formula, case, theory, remark, "O 1s binding energy (referenced to the vacuum level of the adsorbate-free surface, calibrated to one measured line) [eV]", O 1s relative binding energy (substrate line set to zero) [eV]
amorphous SiO2 bearing 4.1 OH groups per square nanometer, "surface O atom (bonded to Si, and to In of the adsorbate; 1.6 Å below the adsorbate-free surface's top heavy atom) beside the adsorbed product of the step O-H* + (O)2InMe* → (O)3In* + CH4 (earlier: InMe3 binds at O-H and loses Me as CH4, then the grafted group loses Me as CH4 to another O-H), coverage 0.69 per nm²", PBEsol ΔSCF on r2SCAN+rVV10 geometries, "its lab check passed, but had no case like this; one small patch, and a learned potential made the glass; the surface is metastable, as it has a lower form; the product may have lower forms", 536.79, -1.38